Compound	Space group	System	Theory	Remark	Result	measured
chromium hafnium nitride CrHf2N4	Pnma	-	r2SCAN meta-GGA	-	shear modulus 120 GPa; Young's modulus 310 GPa	-
GeS2	P42/nmc	-	rev-vdW-DF2	-	density 3.39 g/cm³; energy above competing phases 22 meV/atom	GeS2 (orthorhombic, Fdd2): density 3.01 g/cm³
ordered VSe0.75S0.25	P-6m2	-	r2SCAN meta-GGA	-	volume 17.8 Å³/atom	-
Be2GeTe4	I-42m	-	r2SCAN+rVV10	-	shear modulus 29 GPa; Young's modulus 72 GPa	-
Re-Ir-Al compound ReIrAl3	I41/amd	-	revTPSS	-	density 11.03 g/cm³; states at Fermi level 0.31 per eV per atom	-
LiTlAgInS4	I-4	-	r2SCAN+rVV10	-	net magnetic moment 0.00 μB/atom	-
V-Ru-Au compound V3Ru2Au2	I4/mmm	(001) surface	r2SCAN meta-GGA	-	work function 4.34 eV	-
nickel cobalt silicide Ni2CoSi	P4/mmm	-	r2SCAN meta-GGA	-	net magnetic moment 0.00 μB/atom	-
Bi2CaN5SrZr10	Imm2	compare: mixture	BEEF-vdW	-	formation energy in BEEF-vdW -1.075 eV per atom; spread of the formation energy over BEEF-vdW's ensemble 0.155 eV per atom; spread of the energy above the mixture of its competing phases 9 meV per atom; share of the ensemble in which it lies below the mixture of its competing phases 0.00 %	-
yttrium silver indium oxide Y8AgIn7O24	P-1	-	r2SCANh	-	formation energy -2.68 eV/atom	-
cadmium zinc oxide Cd2ZnO3	Imm2	(100) surface	r2SCAN meta-GGA	-	surface energy 0.92 J/m2	-
La-Ru compound La4Ru3	I-43d	-	a learned potential, on a structure that the potential relaxed and DFT didn't	-	volume by a learned potential, on a structure that it relaxed and DFT didn't 24.73 Å³ per atom; formation energy by a learned potential, on a structure that it relaxed and DFT didn't -0.014 eV per atom; energy above rivals by a learned potential, on a structure that it relaxed and DFT didn't 148 meV per atom	-
Cd2Zn5Cl12	Cm	-	r2SCAN+rVV10	-	formation energy -1.31 eV/atom	-
cesium vanadium nitride CsVN2	Fd-3m	-	HSE06 hybrid DFT	-	calculated least direct gap 1.30 eV; calculated band gap with spin-orbit coupling 1.27 eV	-
praseodymium ruthenium silicide PrRu2Si2	I4/mmm	-	r2SCAN meta-GGA	4f levels left out	calculated band gap 0.00 eV	-
ordered Hg0.75Zn0.25S	P-43m	-	r2SCAN+rVV10	-	calculated band gap 0.40 eV	-
Bi4Se3S3	Pmc21	-	r2SCAN+rVV10	-	density 7.29 g/cm³; energy above competing phases 11 meV/atom; cohesive energy 3.17 eV/atom	-
Ca3CdSe3S	Pm-3m	-	r2SCAN meta-GGA	-	bulk modulus 58 GPa	-
sodium cadmium aluminum sulfide NaCdAlS3	Cc	-	r2SCAN+rVV10	-	formation energy -1.19 eV/atom	-
magnesium ruthenium boride MgRuB2	Pnma	(011) surface	r2SCAN meta-GGA	-	surface energy 1.99 J/m2	-
Mg5InSb4	P-3m1	-	r2SCAN meta-GGA	-	calculated band gap 0.00 eV	-
ordered In0.2Ga0.8Sb (510)	Cmc21	-	r2SCAN meta-GGA	-	ionization energy 4.69 eV	-
Pa2GeO6	P-1	temperature: 300	Boltzmann equation in PET-MAD, on a structure that the potential relaxed and DFT didn't	-	mean lattice thermal conductivity at 300 K by the Boltzmann equation in a learned potential 2.01 W/(m K); lattice thermal conductivity in its best direction at 300 K by the Boltzmann equation in a learned potential 2.35 W/(m K); lattice thermal conductivity in its worst direction at 300 K by the Boltzmann equation in a learned potential 1.51 W/(m K); ratio of the best direction's lattice thermal conductivity to the worst's at 300 K by the Boltzmann equation in a learned potential 1.55; mean lattice thermal conductivity with one isotope of each element at 300 K by the Boltzmann equation in a learned potential 2.01 W/(m K); mean width of the phonons, as a share of their frequency, at 300 K by the Boltzmann equation in a learned potential 4.79 %	-
HoTe3	P21	-	r2SCAN+D4	4f moments left out	net magnetic moment 0.00 μB/atom	-
Bi6MgO4(PO4)4	P-1	(-111) surface, against: InP	r2SCAN meta-GGA	the crystal distorts in a learned potential	semilocal ionisation energy 6.55 eV; semilocal electron affinity 2.54 eV	-
SrWO4	P21/c	-	HSE06 hybrid DFT	-	calculated band gap 6.33 eV	-
AlB12C6N10	Amm2	-	HSE06 hybrid DFT	-	calculated band gap 1.76 eV	-
As4NaO12Tl	C2/m	-	r2SCAN+rVV10	-	net magnetic moment 0.00 μB/atom	-
tin niobium oxide SnNb2O6	C2/c	(100) surface	r2SCAN meta-GGA	-	surface energy 0.43 J/m2	-
strontium magnesium antimonide Sr9Mg4Sb9	Pbam	-	r2SCAN meta-GGA	-	calculated band gap 0.00 eV	-
K7Nb8O24	R3m	neutral O vacancy, O-rich	r2SCAN meta-GGA	-	formation energy -0.19 eV	-
VNi2Be	P4/mmm	-	r2SCAN meta-GGA	-	formation energy -0.34 eV/atom	-